Computed values

| formula | space group | case | functional | remark | result | measured |
|---|---|---|---|---|---|---|
| Mn2AuZn | P4/mmm | - | PBE | - | mean density of states in a window of roughly ±0.4 eV centred on E_F 0.598 states/eV per atom; maximum local spin moment 3.523 Bohr magnetons | - |
| Sb3N5 | Cmcm | -1.2% uniaxial strain along [001] | PBEsol | - | distance from N to its farthest first-shell neighbor 2.270 Å; avg. transverse strain ε_T 0.317 % | - |
| ordered InGa0.5Al0.5S3 | Cm | - | LDA | - | volume per atom 20.4 Å^3/atom | - |
| InTe | C2/m | - | LDA | - | E_f -0.30 eV atom⁻¹ | InTe (I4/mcm): formation enthalpy = -17.2 kcal/mol (298 K) |
| SnGeO4 | I41md | +3% biaxial strain in the (001) plane | rigid-ion Morse (force field) | - | volume per atom 11.2 Å^3/atom | - |
| cubic AlAs | - | - | GW (G0W0@PBE) | - | theoretical min. direct gap 2.467 eV | smallest direct gap = 3.13 eV (Γ point) |
| ordered Sn0.5Si0.5O2 | R-3m | - | rigid-ion Morse (force field) | - | volume per atom 22.3 Å^3/atom | - |
| ordered Hg0.5Zn0.5S | Cm | - | Stillinger-Weber (force field) | - | volume per atom 22.3 Å^3/atom | - |
| PbSiGe2 | R3m | - | PBE | - | density 5.800 g/cm^3; mean distance to the closest neighbouring atom 2.517 Å | - |
| Ta4Ti3C7 | Cm | - | PBEsol | - | shortest C–neighbor distance in the first coordination shell 2.140 Å; distance from C to its farthest first-shell neighbor 2.234 Å | - |
| α-Si3N4 | - | -0.5% uniaxial strain parallel to [0001] | PBEsol | - | strain-induced change in total energy 0.338 meV atom⁻¹; uniaxial stress (tension positive) -1.931 GPa | - |
| 1T-WS2 | P-3m1 | - | GFN1-xTB (tight binding) | - | mean density of states in a window of roughly ±0.2 eV centred on E_F 0.382 states/eV per atom; Fermi velocity averaged over the Fermi surface 4.399 10⁵ m/s; shear modulus (VRH average) 39.75 GPa; Hill-averaged Young's modulus 98.19 GPa; relative total energy (R3m phase taken as zero) 263.4 meV atom⁻¹; VRH Poisson's ratio 0.235 | WS2 (P63/mmc): Young's modulus = 302.4 GPa (monolayer) |
| LiFe6Ge3Si | R3m | - | MACE-MPA-0 (machine-learned potential) | - | lowest Γ-point phonon frequency excluding acoustic modes (imaginary reported as negative) 78.96 cm^-1 | - |
| GdCo3B2 | P6/mmm | +1.5% uniaxial strain along [0001] | LDA (VWN) | - | mean density of states in a window of roughly ±0.2 eV centred on E_F 0.580 states/eV per atom; spin polarization around the Fermi energy -0.35 %; maximum local spin moment 6.905 Bohr magnetons | - |
| Al2PAs | R3m | - | WC | - | m_e* 0.33 mₑ | - |
| SbNbCl4I4 | Pmmm | - | MACE-MPA-0 (machine-learned potential) | doubtful: it includes the strain energy of another functional's geometry | E − E(Imm2 ordering) 47.52 meV atom⁻¹ | - |